tetragonal strontium titanate (I4/mcm, No. 140), Al_Ti, charge 0, spin 1/2, about C1 symmetry, nucleus: O with 2 Ti at 1.95 to 2.01 Å and 2 Sr at 2.64 to 2.65 Å, 2.72 Å from the atom with the most spin
functional: r2SCAN on HSE06 geometries
remark: this charge is never the stable one; some of the distortion may be the host's own; in a test radical the isotropic part was over 25% off the all-electron value
isotropic hyperfine parameter a for ¹⁷O: -12.1 MHz
anisotropic ¹⁷O hyperfine coupling constant b (A∥ = a + 2b): -13.3 MHz